First-principles data

## HfIr₆Ta (space group P4/mmm)
PBE results
net magnetic moment μ: 0.0 μB per atom